Calculated properties

rhombohedral tetraaluminium tricarbide (112̄0) surface, 5.0 Å film by PBE (remark: doubtful: it includes the strain energy of another functional's geometry) -> surface energy per unit area 2.07 J/m^2